DFT results

At the hybrid DFT (HSE06) level, otavite (CdCO3) (R-3c) (at 6 GPa) shows a calculated band gap of 4.75 eV.
According to hybrid DFT (HSE06), CdScNaCl6 (P3) has a calculated band gap of 3.89 eV.
According to DD-r²SCANH, CrSbF6 (R-3) (+4.5% shear, axes [1-100] and [0001]) (remark: doubtful: the k-points may have missed a band edge, or a crossing of bands) has a calculated band gap of 5.87 eV.
At the hybrid DFT (HSE06) level, Ca2Y2AgAuSe2Te4 (Amm2) shows a calculated band gap of 1.49 eV.